amorphous Si3N4 with 4.3 NH2 and 4.3 NH per nm², reaction N-H* + HfCl4 → N-HfCl3* + HCl at a full inhibitor layer of butylamine (bound by BuNH2 → C4H11N*; 1.7 per nm²), less one molecule per cell,, 1.16 nm² cell, gas at 10 Pa by transition-state theory on HSE06-D3(BJ)//r2SCAN+rVV10 (remark: not checked against measurements; from a constrained structure, not a true saddle; its edge-sharing tetrahedra may be unusually reactive; one patch of a glass that a learned potential made; the products lie above the transition state; the slab has a lower form; with estimated vibrations) -> Arrhenius activation energy at 250 °C, relative to the adsorbed state 1.07 eV, log10 of the forward rate constant from the adsorbed state (s⁻¹) at 250 °C 2.8, log10 of the reaction probability per impingement at T = 250 °C 0.0